DFT results

α-quartz SiO2, P_Si-O_i complex, charge +1, atom: Si with 4 O at 1.60 to 1.69 Å, 3.1 Å from the defect | DFT (r2SCAN) | QTAIM atomic charge of Si in the ground state 3.23 e | Bader charge difference Δq of Si (defective minus pristine crystal) 0.00 e
bare Si(100) p(2×2) surface with tilted dimers, surface Si atom (bonded to H and 3 Si; 0.3 Å below the adsorbate-free surface's top heavy atom) beside reacted HF (split into F (on Si) and H (on Si)), 0.85 nm⁻² coverage | r2SCAN on r2SCAN+rVV10 geometries (remark: other products may be lower) | Q_Bader of Si (ground state) 0.66 e | atoms-in-molecules (AIM) charge on Si with the core vacancy present and its charge counted -0.72 e
amorphous Si3N4 (NH2: 4.3 nm⁻², NH: 4.3 nm⁻²), surface Si atom (bonded to 4 N, and to N of the adsorbate; 1.7 Å below the adsorbate-free surface's top heavy atom) beside intact adsorbed N2H4, 0.86 nm⁻² coverage | r2SCAN on r2SCAN+rVV10 geometries (remark: one small patch, and a learned potential made the glass; the surface is metastable, as it has a lower form) | Q_Bader of Si (ground state) 3.06 e | atoms-in-molecules (AIM) charge on Si with the core vacancy present and its charge counted 2.88 e